formula & symmetry & method & remark & E − E(I41/a) [meV per atom] \\
\hline
orthorhombic mercury tungstate & Cmcm, no. 63 & GGA-PBEsol & doubtful: two programs disagree under PBEsol & -26.84 \\